First-principles data

dehydrated amorphous SiO2 surface exposing strained silicon atoms and bearing 1.4 free OH groups per square nanometer, N atom (bonded to 2 C and Si, and to Si of the surface) of intact adsorbed SiH3(NiPr2), coverage 0.69 per nm² by PBEsol ΔSCF on r2SCAN+rVV10 geometries (remark: not checked against measurements; one small patch, and a learned potential made the glass; the surface is metastable, as it has a lower form; at best metastable, as a reacted form is lower) -> N 1s core-level shift with respect to gaseous SiH3(NiPr2) (its N bound to 2 C and Si) 1.98 eV
β-Si3N4(0001) surface with 6.0 NH2 and 6.0 NH groups per nm², N atom (in C6H19HfN4; bonded to 2 C and Hf; one of 2 alike) of the adsorbed product of the step N-Hf(NEtMe)3* + N2H4 → N-Hf(NEtMe)2(NHNH2)* + HNEtMe (earlier: Hf(NEtMe)4 binds at N-H and loses NEtMe as HNEtMe), coverage 0.67 per nm² by r2SCAN ΔSCF on r2SCAN+rVV10 geometries (remark: not checked against measurements; the product may have lower forms) -> EB(N 1s) − EB(N 1s of N bonded to 2 C and one Hf in gaseous TEMAH) -1.56 eV, initial-state N 1s binding energy shift with respect to N bound to 2 C and Hf in gaseous TEMAH -0.81 eV, N 1s core-level shift (final-state part only) vs. N bonded to 2 C and Hf in gas-phase tetrakis(ethylmethylamino)hafnium -0.75 eV